Calculated properties

HSE06@PBE gives Ge3HfO8 (space group P2/m) a calculated Eg (direct) of 3.421 eV.
PBE0@PBE predicts that Ge2SiN4 (space group P21/m) has a calculated Eg (direct) of 4.927 eV.
GW (G0W0@PBE) predicts that CuAgCl2 (space group P-4m2) has a calculated Eg (direct) of 1.306 eV.
HSE06@PBE predicts that a nanosheet of WSSe (under an in-plane biaxial strain of +0.5%) has a calculated Eg (direct) of 2.221 eV.